SevenNet-l3i5 (machine-learned potential) run on Sr3Lu2O5Te (space group P4/mmm) finished: Hill-averaged shear modulus GH = 31.55 GPa, Hill-averaged Young's modulus = 83.48 GPa, elastic stiffness coefficient c11 = 147.3 GPa, elastic stiffness coefficient c12 = 95.25 GPa, elastic stiffness coefficient c13 = 42.87 GPa, elastic stiffness coefficient c33 = 93.88 GPa
DFT (PBEsol) run on Al4As3Bi (space group P-43m) finished: Hill-averaged shear modulus GH = 33.97 GPa, Hill-averaged Young's modulus = 86.38 GPa, elastic stiffness coefficient c11 = 93.91 GPa, elastic stiffness coefficient c12 = 47.49 GPa, elastic stiffness coefficient c44 = 43.85 GPa